DFT results

alpha-quartz SiO2 [P3221], Ge on Si's site next to Sn on Si's site, charge -1, spin 1/2, about C1 symmetry, nucleus: Ge with 4 O at 1.71 to 1.75 Å, part of the defect, 3.0 Å from the atom with the most spin | DD-PBE0 on HSE06 geometries (remark: a lower, rearranged state exists; the isotropic part lacks core polarization) | ⁷³Ge Fermi contact hyperfine interaction 7.41 MHz | anisotropic ⁷³Ge hyperfine coupling constant b (A∥ = a + 2b) 0.37 MHz
reconstructed bare m-HfO2 (001), with O swapped for 2 F at 2.8 nm⁻², recoil ejection of HfF3 from the surface, 30.52 eV recoil along the outward surface normal applied to HfF3 as a unit, bridging ligands included, 4 Hf-O and 3 F-Hf surface bonds, Hf 1.60 Å beneath the topmost atom, 1.06 nm² supercell, T = 0 K, single MD trajectory | r2SCAN molecular dynamics | m(HfF3) within the atomic spheres at t = 227.13 fs 0.00 μ_B | m(HfF3) within the atomic spheres at t = 260.18 fs 0.30 μ_B